Simulation summary

When TiGeSi2O8 (Immm) (-2% biaxial strain in the (100) plane) is calculated with LDA, the computed E_gap is 1.44 eV.

We ran PBEsol on CoPt2Ni (P3m1) (-3% biaxial strain in the (0001) plane) and found that its unit cell dimension a is 2.584 Å, its unit-cell edge length c is 8.733 Å, its theoretical density is 16.70 g cm⁻³, its mean NN distance is 2.495 Å, its minimum distance from Pt to its nearest neighbors is 2.584 Å and its maximum distance from Pt to its first-shell neighbors is 2.931 Å.